| Compound | Symmetry | Functional | Eg (r2SCAN, no SOC) [eV] |
|---|---|---|---|
| ordered Ba3Sb0.5P1.5 | P21/m, #11 | r²SCAN | 0.82 |
| SrYAgS3 | Pnma | r²SCAN | 1.82 |
| Bi2Sr2O2Te3 | C2/m, #12 | r²SCAN | 1.07 |
| melilite-type ZnBa2Ge2OS6 | - | r²SCAN | 2.65 |
| C5H5F3N2O3 | P21/c, #14 | r²SCAN | 3.64 |
| SnCaCs2F6 | Fm-3m, #225 | r²SCAN | 4.56 |
| Tl3Pb2SbS6 | C2/m | r²SCAN | 0.23 |
| CdTl3Rb3Br8 | R-3m, #166 | r²SCAN | 3.67 |
| CaSbO2Cl | Cmcm, #63 | r²SCAN | 3.80 |
| C9H10ClNO5S | P-1, #2 | r²SCAN | 1.97 |
| La2CuS4 | P21/c | r²SCAN | 1.81 |
| Ba2PbThO6 | P21/c | r²SCAN | 2.71 |